Computed values

Po₂Te₃ (R3̄m) by phonons alone in PBEsol, at 300 K, with spin-orbit coupling => phonon-limited resistivity at 300 K, with spin-orbit coupling 22.79 μΩ cm, mean free path of electrons at 300 K, with spin-orbit coupling 5.3 nm
TaMoN (P4/nmm) by phonons alone in PBEsol, at 300 K, with spin-orbit coupling => phonon-limited resistivity at 300 K, with spin-orbit coupling 11.57 μΩ cm, mean free path of electrons at 300 K, with spin-orbit coupling 16.4 nm
NbMo₂ (I4/mmm) by phonons alone in PBEsol, at 300 K, with spin-orbit coupling => phonon-limited resistivity at 300 K, with spin-orbit coupling 4.73 μΩ cm, mean free path of electrons at 300 K, with spin-orbit coupling 18.3 nm
K3Tc4O12 (Im-3m) by phonons alone in PBEsol, at 300 K, with spin-orbit coupling => phonon-limited resistivity at 300 K, with spin-orbit coupling 6.10 μΩ cm, mean free path of electrons at 300 K, with spin-orbit coupling 18.7 nm